When SrBiO3 in P21/c is calculated with MS2 (remark: doubtful: it includes the strain energy of another functional's geometry), the formation enthalpy is -2.00 eV per atom.

We ran PBE+D3(BJ) on ordered Ge0.5Si0.5C in P-6m2 (-0.5% uniaxial strain along [0001]) and found that its static dielectric constant ε0 is 16.5.

When ordered SrTi0.5Zr0.5O3 in I4/m is calculated with SevenNet-l3i5+D3(BJ) (machine-learned potential), the formation enthalpy is -3.27 eV per atom.

When OsRuAs4 in P2/m (-0.75% uniaxial strain along [001]) is calculated with HSE (remark: doubtful: the step to a band edge, which was taken from another method's bands, may not hold here), the calculated smallest valence-to-conduction band gap at the same k-point is 1.565 eV.

We ran r²SCAN on WO3 (tungsten trioxide) in P21/c (remark: doubtful: it includes the strain energy of another functional's geometry) and found that its formation enthalpy is -2.27 eV per atom. In the lab, WO3 (monoclinic, P21/c) shows a formation enthalpy of -842.7 kJ/mol (298 K).

When Co2PtSi6 in Immm (-0.75% biaxial strain in the (100) plane) is calculated with GGA-PBEsol, the V/N is 13.4 Å^3/atom.

We ran GGA-PBE on Au5Pd in R32 and found that its formation enthalpy is -0.05 eV per atom.

When Ba2FeNbO6 (barium iron niobate) in P4/mmm (P4/mmm order with 67% unlike pairs) is calculated with r²SCAN, the V/N is 13.4 Å^3/atom.

We ran GGA-PBEsol on La2Ti2O7 in Fd-3m (on the lattice of La2Zr2O7) and found that its average nearest-neighbor distance is 2.122 angstrom and its ⟨d⟩ from the Ti site to its 6 NNs is 2.047 angstrom.

When a two-dimensional structure of AlSe (aluminum monoselenide) (on the lattice of GaSe) is calculated with LDA, the average electron effective mass is 0.48 mₑ.

We ran LDA+U on AgSbTi2O6 in R3 (remark: doubtful: it relaxed to a cell whose proportions differ from the given one's by over 8%) and found that its calculated smallest valence-to-conduction band gap at the same k-point is 2.137 eV.

We ran r²SCAN on YCr3Fe4O12 in C2/m and found that its max. atomic spin moment ms is 4.040 μ_B.